DFT results

Q: What does DFT (PBE) give for 2 nm of TiN with Σ5(210) boundaries lined with Mg?
A: The energy of solution of a Cu atom is 0.930 eV, the activation energy for copper migration is 1.09 eV and the γGB is 1.49 J/m^2.